Computed values

zinc-blende InP (F-43m), Be on In's site next to O on P's site, charge +2, Cs symmetry / r²SCAN / length of the Be–O bond at the defect center in a supercell of 64 lattice sites with single-k-point sampling 1.487 Å / net spin magnetic moment 0 μ_B